Formula & System & Functional & Remark & d_min(Ta–N) [Å] & Longest Ta-N bond distance [Å] & Ta(surface)-N(adsorbate) bond distance [Å] \\
\hline
clean c-TaN(100) with a distorted structure & surface Ta atom (bonded to 5 N, and to N of the adsorbate; 0.6 Å below the adsorbate-free surface's top heavy atom) beside reacted N2O (split into N2 (on Ta) and O (on Ta)), adsorbate coverage of 0.65 per nm² & r²SCAN+rVV10 & the thin slab distorts; the surface is metastable, as it has a lower form; other products may be lower & 2.22 & 2.29 & 2.12 \\